Relaxed structures from a DFT study of an Al vacancy near the interface of pseudomorphic Al0.5Ga0.5N on GaN(0001)

They can include metastable forms and reference structures, such as a clean host or a free molecule. Learned potentials proposed many of the starting structures, and made any amorphous part.

A periodic cell (Al79Ga240N320, net moment 3 μB), relaxed in HSE06:
639
Lattice="12.7344 11.0283 0 -12.7344 11.0283 0 0 0 25.6158" pbc="T T T"
N 0.001 1.839 0.725
N -4.778 4.594 0.682
N -1.591 4.597 0.726
N 1.589 4.594 0.68
N 4.776 4.597 0.725
N -6.37 7.351 0.681
N -3.183 7.354 0.726
N -0.003 7.351 0.681
N 3.185 7.354 0.726
N 6.364 7.352 0.681
N -11.141 10.111 0.725
N -7.962 10.109 0.68
N -4.774 10.111 0.726
N -1.595 10.108 0.682
N 1.593 10.111 0.726
N 4.773 10.108 0.682
N 7.96 10.111 0.726
N 11.14 10.108 0.682
N -9.554 12.866 0.68
N -6.366 12.868 0.725
N -3.186 12.865 0.681
N 0.001 12.868 0.726
N 3.181 12.865 0.682
N 6.368 12.868 0.727
N 9.548 12.865 0.682
N -4.778 15.623 0.681
N -1.59 15.625 0.726
N 1.589 15.622 0.682
N 4.776 15.625 0.726
N -3.182 18.382 0.726
N -0.003 18.38 0.682
N 3.185 18.382 0.726
Ga -3.189 3.674 1.334
Ga 0.004 3.679 1.347
Ga 3.178 3.674 1.333
Ga -4.781 6.431 1.334
Ga -1.588 6.437 1.347
Ga 1.586 6.431 1.333
Ga 4.779 6.436 1.347
Ga -9.547 9.194 1.347
Ga -6.373 9.188 1.333
Ga -3.179 9.193 1.347
Ga -0.006 9.188 1.334
Ga 3.188 9.194 1.347
Ga 6.361 9.188 1.334
Ga 9.555 9.194 1.348
Ga -7.965 11.945 1.333
Ga -1.597 11.945 1.334
Ga 4.77 11.945 1.335
Ga 11.137 11.945 1.333
Ga -11.138 11.951 1.346
Ga -4.771 11.951 1.347
Ga 1.596 11.95 1.348
Ga 7.963 11.95 1.348
Ga -6.363 14.707 1.346
Ga -3.189 14.702 1.334
Ga 0.004 14.707 1.348
Ga 3.178 14.702 1.335
Ga 6.371 14.707 1.348
Ga -4.781 17.459 1.334
Ga -1.588 17.465 1.348
Ga 1.586 17.459 1.334
Ga 4.78 17.464 1.347
Ga -0.006 20.216 1.333
N -3.187 3.675 3.295
N 0.001 3.678 3.303
N 3.181 3.675 3.294
N -4.778 6.432 3.295
N -1.591 6.435 3.303
N 1.589 6.433 3.294
N 4.777 6.435 3.302
N -9.55 9.192 3.303
N -6.37 9.189 3.294
N -3.182 9.192 3.303
N -0.003 9.19 3.295
N 3.185 9.192 3.303
N 6.365 9.19 3.295
N 9.552 9.192 3.303
N -11.141 11.949 3.302
N -7.962 11.947 3.294
N -4.774 11.949 3.302
N -1.594 11.946 3.295
N 1.593 11.949 3.304
N 4.773 11.947 3.296
N 7.96 11.949 3.303
N 11.14 11.947 3.295
N -6.366 14.706 3.302
N -3.186 14.704 3.294
N 0.001 14.706 3.303
N 3.181 14.703 3.295
N 6.368 14.706 3.304
N -4.778 17.461 3.295
N -1.591 17.463 3.303
N 1.589 17.46 3.295
N 4.777 17.462 3.303
N -0.003 20.218 3.295
Ga -0.002 1.838 3.929
Ga -4.775 4.596 3.934
Ga -1.594 4.595 3.929
Ga 1.592 4.596 3.933
Ga 4.774 4.595 3.929
Ga -6.367 7.353 3.933
Ga -3.185 7.352 3.93
Ga 0 7.353 3.933
Ga 3.182 7.352 3.929
Ga 6.368 7.353 3.933
Ga -11.144 10.109 3.929
Ga -7.959 10.11 3.933
Ga -4.777 10.109 3.929
Ga -1.592 10.11 3.934
Ga 1.59 10.109 3.931
Ga 4.776 10.11 3.934
Ga 7.957 10.109 3.931
Ga 11.143 10.11 3.933
Ga -9.551 12.867 3.933
Ga -6.369 12.866 3.929
Ga -3.183 12.867 3.933
Ga -0.002 12.866 3.931
Ga 3.184 12.867 3.934
Ga 6.365 12.866 3.931
Ga 9.551 12.867 3.933
Ga -4.775 15.625 3.932
Ga -1.593 15.623 3.93
Ga 1.592 15.624 3.934
Ga 4.774 15.623 3.931
Ga -3.185 18.381 3.93
Ga 0 18.381 3.933
Ga 3.182 18.38 3.929
N -0.001 1.838 5.889
N -4.776 4.595 5.892
N -1.594 4.596 5.888
N 1.591 4.596 5.891
N 4.774 4.596 5.888
N -6.368 7.352 5.891
N -3.185 7.352 5.89
N -0.001 7.353 5.891
N 3.182 7.353 5.888
N 6.367 7.353 5.891
N -11.144 10.11 5.889
N -7.959 10.11 5.891
N -4.776 10.109 5.888
N -1.593 10.11 5.892
N 1.591 10.109 5.89
N 4.775 10.11 5.892
N 7.958 10.11 5.89
N 11.142 10.11 5.891
N -9.551 12.867 5.891
N -6.368 12.866 5.888
N -3.183 12.867 5.891
N -0.001 12.866 5.89
N 3.183 12.866 5.892
N 6.366 12.866 5.89
N 9.55 12.867 5.891
N -4.774 15.625 5.89
N -1.592 15.624 5.89
N 1.591 15.623 5.892
N 4.774 15.623 5.89
N -3.184 18.381 5.89
N 0 18.381 5.891
N 3.182 18.379 5.888
Ga -3.184 3.677 6.524
Ga -0.002 3.677 6.52
Ga 3.183 3.677 6.522
Ga -4.776 6.433 6.524
Ga -1.594 6.434 6.524
Ga 1.591 6.435 6.522
Ga 4.774 6.435 6.522
Ga -9.552 9.189 6.52
Ga -6.367 9.19 6.522
Ga -3.185 9.19 6.524
Ga -0.001 9.191 6.524
Ga 3.182 9.191 6.524
Ga 6.367 9.191 6.524
Ga 9.55 9.191 6.524
Ga -11.144 11.947 6.523
Ga -7.959 11.948 6.522
Ga -4.775 11.947 6.521
Ga -1.592 11.948 6.524
Ga 1.591 11.947 6.524
Ga 4.775 11.948 6.525
Ga 7.958 11.947 6.524
Ga 11.142 11.947 6.523
Ga -6.367 14.705 6.519
Ga -3.184 14.705 6.523
Ga -0.001 14.704 6.524
Ga 3.183 14.704 6.524
Ga 6.366 14.704 6.524
Ga -4.775 17.463 6.524
Ga -1.593 17.461 6.524
Ga 1.591 17.461 6.524
Ga 4.774 17.461 6.524
Ga -0.001 20.219 6.523
N -3.185 3.676 8.482
N -0.004 3.678 8.479
N 3.183 3.678 8.481
N -4.776 6.433 8.482
N -1.594 6.434 8.484
N 1.591 6.436 8.479
N 4.775 6.436 8.481
N -9.552 9.187 8.479
N -6.366 9.189 8.479
N -3.185 9.191 8.484
N -0.001 9.191 8.482
N 3.182 9.19 8.485
N 6.367 9.192 8.482
N 9.551 9.191 8.485
N -11.143 11.948 8.485
N -7.959 11.948 8.481
N -4.774 11.946 8.481
N -1.592 11.948 8.481
N 1.591 11.947 8.484
N 4.775 11.947 8.482
N 7.958 11.948 8.484
N 11.141 11.947 8.48
N -6.365 14.707 8.477
N -3.183 14.705 8.481
N -0.001 14.704 8.484
N 3.183 14.704 8.482
N 6.366 14.704 8.484
N -4.775 17.463 8.481
N -1.593 17.461 8.484
N 1.591 17.461 8.482
N 4.774 17.46 8.484
N -0.001 20.218 8.48
Ga -0.005 1.84 9.112
Ga -4.776 4.595 9.115
Ga -1.595 4.596 9.117
Ga 1.588 4.599 9.108
Ga 4.778 4.598 9.109
Ga -6.367 7.352 9.114
Ga -3.187 7.352 9.118
Ga -0.001 7.354 9.114
Ga 3.181 7.352 9.118
Ga 6.368 7.354 9.114
Ga -11.144 10.105 9.112
Ga -7.959 10.106 9.108
Ga -4.778 10.109 9.118
Ga -1.592 10.11 9.115
Ga 1.59 10.109 9.118
Ga 4.776 10.11 9.115
Ga 7.958 10.109 9.118
Ga 11.144 10.111 9.117
Ga -9.549 12.868 9.109
Ga -6.365 12.869 9.109
Ga -3.182 12.867 9.114
Ga -0.002 12.866 9.117
Ga 3.184 12.866 9.115
Ga 6.365 12.865 9.117
Ga 9.551 12.867 9.115
Ga -4.773 15.626 9.114
Ga -1.593 15.623 9.117
Ga 1.592 15.623 9.115
Ga 4.773 15.622 9.117
Ga -3.185 18.381 9.118
Ga 0.001 18.381 9.115
Ga 3.182 18.378 9.117
N -0.004 1.843 11.07
N -4.776 4.595 11.072
N -1.598 4.596 11.078
N 1.586 4.599 11.061
N 4.78 4.597 11.065
N 3.179 7.349 11.079
N -6.367 7.351 11.071
N -3.189 7.352 11.078
N -0.001 7.355 11.072
N 6.37 7.355 11.071
N -11.142 10.104 11.07
N -7.96 10.104 11.061
N -4.782 10.109 11.079
N -1.593 10.111 11.072
N 1.588 10.107 11.078
N 4.776 10.11 11.073
N 7.957 10.109 11.078
N 11.147 10.113 11.075
N -9.546 12.87 11.08
N -6.365 12.871 11.065
N -3.181 12.869 11.071
N -0.003 12.864 11.078
N 3.185 12.866 11.072
N 6.363 12.864 11.078
N 9.552 12.868 11.072
N -4.771 15.627 11.071
N -1.594 15.622 11.077
N 1.593 15.623 11.072
N 4.771 15.62 11.078
N -3.185 18.381 11.078
N 0.002 18.381 11.072
N 3.18 18.376 11.078
Ga -3.188 3.675 11.715
Ga 0 3.68 11.702
Ga 3.182 3.677 11.693
Ga -4.78 6.43 11.715
Ga -1.593 6.436 11.704
Ga 1.586 6.432 11.716
Ga 4.778 6.435 11.704
Ga -9.549 9.189 11.702
Ga -6.373 9.187 11.716
Ga -3.185 9.193 11.705
Ga -0.005 9.191 11.715
Ga 3.184 9.191 11.705
Ga 6.365 9.19 11.715
Ga 9.554 9.193 11.706
Ga -7.96 11.947 11.694
Ga -1.595 11.947 11.715
Ga 1.593 11.948 11.704
Ga 4.772 11.945 11.715
Ga 7.96 11.949 11.704
Ga 11.141 11.949 11.718
Ga -11.135 11.952 11.685
Ga -4.774 11.951 11.704
Ga -6.364 14.708 11.699
Ga -3.185 14.704 11.714
Ga 0.001 14.704 11.704
Ga 3.18 14.701 11.715
Ga 6.367 14.704 11.704
Ga -4.777 17.463 11.715
Ga -1.59 17.462 11.704
Ga 1.588 17.458 11.715
Ga 4.776 17.46 11.704
Ga 0 20.217 11.718
N 3.152 3.938 13.607
N -11.328 11.841 13.597
N -7.751 11.791 13.607
N -3.22 3.659 13.684
N 0.016 3.703 13.661
N -4.804 6.408 13.683
N 1.544 6.442 13.684
N -1.567 6.456 13.661
N 4.817 6.474 13.659
N -6.386 9.146 13.684
N -9.52 9.191 13.661
N -3.154 9.209 13.66
N -0.035 9.182 13.683
N 3.213 9.211 13.66
N 6.339 9.181 13.683
N 9.581 9.209 13.661
N -1.617 11.932 13.683
N 4.742 11.93 13.683
N 11.091 11.932 13.685
N -4.722 11.965 13.659
N 1.623 11.965 13.659
N 7.982 11.966 13.659
N -6.326 14.73 13.657
N -3.211 14.688 13.683
N 0.031 14.72 13.66
N 3.152 14.684 13.684
N 6.395 14.719 13.66
N -4.803 17.449 13.684
N 1.559 17.437 13.684
N -1.564 17.473 13.659
N 4.806 17.471 13.661
N -0.039 20.181 13.685
Ga -0.033 1.867 14.301
Al -4.78 4.591 14.266
Ga -1.605 4.605 14.281
Al 1.541 4.629 14.287
Ga 4.816 4.619 14.294
Al -6.364 7.334 14.268
Ga -3.187 7.356 14.279
Al -0.014 7.367 14.267
Ga 3.184 7.356 14.277
Al 6.374 7.364 14.266
Ga -11.135 10.067 14.301
Al -7.957 10.051 14.287
Ga -4.775 10.11 14.277
Al -1.596 10.113 14.265
Ga 1.593 10.112 14.278
Al 4.773 10.11 14.265
Ga 7.963 10.114 14.279
Al 11.142 10.109 14.265
Ga -6.328 12.892 14.294
Al -3.173 12.868 14.266
Ga 0.005 12.867 14.279
Al 3.181 12.864 14.265
Ga 6.365 12.866 14.279
Al 9.537 12.867 14.267
Al -4.767 15.63 14.265
Ga -1.588 15.622 14.279
Al 1.59 15.618 14.266
Ga 4.776 15.619 14.279
Ga -3.179 18.384 14.279
Al -0.006 18.367 14.267
Ga 3.184 18.365 14.281
N 0.013 1.859 16.246
N -4.811 4.575 16.163
N -1.569 4.614 16.24
N 1.545 4.586 16.17
N 4.813 4.62 16.241
N -6.4 7.327 16.164
N -0.039 7.339 16.164
N 6.337 7.338 16.163
N -3.159 7.37 16.238
N 3.211 7.37 16.237
N -11.119 10.111 16.246
N -7.992 10.075 16.17
N -4.749 10.126 16.237
N -1.627 10.093 16.162
N 1.619 10.126 16.237
N 4.742 10.091 16.162
N 7.987 10.127 16.238
N 11.108 10.09 16.163
N -3.213 12.849 16.163
N 3.15 12.847 16.162
N 9.511 12.849 16.164
N -6.328 12.888 16.241
N 0.029 12.882 16.238
N 6.392 12.882 16.238
N -4.806 15.606 16.162
N -1.563 15.638 16.238
N 1.558 15.602 16.163
N 4.802 15.637 16.238
N -3.154 18.397 16.238
N -0.035 18.355 16.163
N 3.211 18.392 16.24
N -9.588 12.846 16.348
Ga -3.197 3.671 16.809
Al -0.002 3.682 16.813
Ga 3.173 3.689 16.787
Ga -4.785 6.425 16.808
Al -1.591 6.439 16.804
Ga 1.578 6.438 16.81
Al 4.782 6.444 16.804
Al -9.548 9.187 16.813
Ga -6.372 9.177 16.811
Al -3.18 9.194 16.802
Ga -0.012 9.189 16.808
Al 3.187 9.195 16.801
Ga 6.358 9.188 16.807
Al 9.554 9.193 16.802
Al -11.164 11.936 16.795
Ga -7.954 11.933 16.787
Al -4.764 11.949 16.804
Ga -1.6 11.943 16.808
Ga 4.764 11.942 16.807
Ga 11.121 11.94 16.81
Al 1.596 11.95 16.802
Al 7.96 11.951 16.804
Al -6.36 14.71 16.809
Ga -3.193 14.699 16.808
Al 0.005 14.706 16.803
Ga 3.173 14.697 16.807
Al 6.37 14.706 16.803
Ga -4.784 17.458 16.807
Al -1.589 17.461 16.803
Ga 1.581 17.452 16.808
Al 4.779 17.46 16.804
Ga -0.017 20.204 16.81
N 0.03 3.697 18.703
N -1.56 6.454 18.698
N 4.809 6.457 18.697
N -9.519 9.207 18.703
N -3.15 9.21 18.697
N 3.216 9.211 18.696
N 9.583 9.21 18.697
N -11.124 11.959 18.699
N -4.739 11.966 18.698
N 1.625 11.967 18.697
N 7.99 11.967 18.698
N -6.333 14.725 18.701
N 0.033 14.723 18.697
N 6.4 14.723 18.698
N -1.56 17.479 18.698
N 4.808 17.479 18.698
N -3.218 3.658 18.768
N 3.151 3.67 18.764
N -4.808 6.413 18.767
N 1.557 6.42 18.768
N -6.397 9.168 18.768
N -0.033 9.174 18.767
N 6.335 9.174 18.766
N -7.982 11.923 18.764
N -1.624 11.93 18.767
N 4.742 11.929 18.766
N 11.105 11.928 18.768
N -3.216 14.686 18.767
N 3.151 14.685 18.766
N -4.808 17.444 18.766
N 1.558 17.441 18.767
N -0.036 20.196 18.768
Ga 0.002 1.843 19.338
Al -4.783 4.591 19.336
Ga -1.587 4.602 19.339
Al 1.585 4.595 19.335
Ga 4.782 4.602 19.335
Al -6.374 7.347 19.337
Ga -3.177 7.358 19.336
Al -0.008 7.351 19.336
Ga 3.191 7.359 19.336
Al 6.361 7.351 19.335
Ga -11.138 10.11 19.338
Al -7.964 10.104 19.335
Ga -4.768 10.114 19.337
Al -1.599 10.107 19.335
Ga 1.599 10.115 19.336
Al 4.768 10.106 19.335
Ga 7.966 10.114 19.336
Al 11.134 10.105 19.337
Al -9.558 12.863 19.309
Ga -6.359 12.87 19.335
Al -3.189 12.863 19.336
Ga 0.008 12.871 19.336
Al 3.177 12.863 19.335
Ga 6.373 12.871 19.337
Al 9.541 12.863 19.337
Al -4.781 15.621 19.336
Ga -1.585 15.627 19.337
Al 1.585 15.619 19.336
Ga 4.782 15.627 19.337
Ga -3.177 18.385 19.336
Al -0.008 18.374 19.337
Ga 3.191 18.382 19.339
N -4.812 4.575 21.228
N 1.555 4.577 21.227
N -6.403 7.331 21.229
N -0.037 7.333 21.228
N 6.332 7.333 21.228
N -7.995 10.088 21.227
N -1.628 10.089 21.228
N 4.739 10.089 21.227
N 11.106 10.089 21.229
N -9.587 12.846 21.213
N -3.219 12.846 21.228
N 3.148 12.846 21.228
N 9.514 12.846 21.229
N -4.81 15.604 21.228
N 1.556 15.603 21.228
N -0.036 18.359 21.229
N 0.027 1.856 21.298
N -1.564 4.614 21.299
N 4.805 4.614 21.296
N -3.155 7.37 21.297
N 3.213 7.371 21.297
N -11.114 10.125 21.298
N -4.746 10.127 21.297
N 1.621 10.127 21.297
N 7.988 10.127 21.297
N -6.337 12.884 21.297
N 0.03 12.884 21.297
N 6.396 12.884 21.297
N -1.562 15.641 21.297
N 4.805 15.64 21.297
N -3.154 18.398 21.297
N 3.213 18.396 21.299
Ga -3.195 3.671 21.866
Al 0.004 3.68 21.866
Ga 3.172 3.668 21.858
Ga -4.786 6.427 21.866
Al -1.588 6.437 21.867
Ga 1.581 6.428 21.865
Al 4.78 6.437 21.866
Al -9.546 9.193 21.866
Ga -6.378 9.184 21.865
Al -3.179 9.194 21.867
Ga -0.011 9.185 21.865
Al 3.188 9.194 21.867
Ga 6.356 9.185 21.865
Al 9.555 9.193 21.867
Ga -7.972 11.943 21.858
Ga -1.603 11.942 21.865
Ga 4.764 11.942 21.865
Ga 11.131 11.941 21.866
Al -11.137 11.952 21.861
Al -4.771 11.951 21.866
Al 1.596 11.95 21.867
Al 7.963 11.95 21.867
Al -6.363 14.708 21.865
Ga -3.194 14.699 21.866
Al 0.004 14.707 21.867
Ga 3.173 14.698 21.866
Al 6.371 14.707 21.867
Ga -4.786 17.456 21.865
Al -1.588 17.464 21.867
Ga 1.581 17.455 21.866
Al 4.78 17.464 21.867
Ga -0.012 20.212 21.866
N -3.218 3.657 23.824
N 0.034 3.697 23.761
N 3.149 3.656 23.82
N -4.81 6.414 23.824
N 1.557 6.414 23.823
N -1.558 6.454 23.762
N 4.81 6.454 23.761
N -9.516 9.21 23.761
N -6.402 9.171 23.823
N -3.149 9.211 23.762
N -0.035 9.171 23.824
N 3.218 9.211 23.761
N 6.332 9.171 23.823
N 9.585 9.211 23.762
N -7.994 11.928 23.82
N -1.626 11.928 23.824
N 4.741 11.928 23.824
N 11.108 11.928 23.824
N -11.107 11.968 23.758
N -4.741 11.968 23.761
N 1.626 11.968 23.762
N 7.993 11.968 23.762
N -6.333 14.725 23.76
N -3.218 14.685 23.824
N 0.034 14.725 23.762
N 3.149 14.685 23.824
N 6.402 14.725 23.762
N -4.81 17.442 23.824
N 1.557 17.442 23.824
N -1.558 17.482 23.762
N 4.81 17.482 23.762
N -0.035 20.199 23.824
Ga 0.005 1.841 24.388
Al -4.78 4.593 24.399
Ga -1.587 4.599 24.39
Al 1.588 4.593 24.396
Ga 4.779 4.598 24.387
Al -6.372 7.35 24.398
Ga -3.179 7.356 24.39
Al -0.004 7.351 24.398
Ga 3.188 7.356 24.389
Al 6.363 7.351 24.398
Ga -11.138 10.114 24.388
Al -7.964 10.108 24.396
Ga -4.771 10.113 24.39
Al -1.596 10.108 24.399
Ga 1.596 10.113 24.39
Al 4.771 10.108 24.399
Ga 7.963 10.113 24.39
Al 11.138 10.107 24.399
Al -9.555 12.865 24.396
Ga -6.364 12.87 24.387
Al -3.188 12.865 24.398
Ga 0.005 12.87 24.39
Al 3.179 12.864 24.399
Ga 6.372 12.87 24.39
Al 9.546 12.864 24.399
Al -4.78 15.622 24.398
Ga -1.587 15.627 24.39
Al 1.587 15.621 24.399
Ga 4.78 15.627 24.39
Ga -3.179 18.384 24.39
Al -0.004 18.379 24.399
Ga 3.188 18.384 24.39
